Calculated properties

Na₃BiMg₂O₆ [C2/m, #12]; r²SCAN; bulk modulus K: 100 GPa